Simulation summary

When trigonal Pt₂SnS₂Se₄ (P3m1, #156) is calculated with r2SCAN+rVV10, the density of states within about 0.2 eV of the Fermi level is 0.086 states/eV per atom.
When tetragonal ZnCo₂Sc₃ (P4/mmm, #123) is calculated with PBEsol (remark: not the ground state; doubtful), the density of states within about 0.2 eV of the Fermi level is 0.649 states/eV per atom, the shear modulus (Hill average) is 45.72 GPa, the Young's modulus (Hill average) is 120.4 GPa, the elastic constant C11 is 163.8 GPa, the elastic constant C12 is 92.69 GPa and the elastic constant C13 is 81.90 GPa.
We ran rVV10 on rhombohedral GaAgSeTe (R3m, #160) and found that its density is 5.706 g/cm³, its mean distance to the nearest neighbour is 2.620 Å, its lattice constant a is 4.075 Å, its lattice constant c is 46.64 Å and its mean distance from the Ag site to its 4 nearest neighbours is 2.689 Å.
We ran SevenNet-0 (machine-learned potential) on monoclinic AuAgV₄S₈ (Cm, #8) (under 4.5 GPa) and found that its volume is 18 Å³ per atom.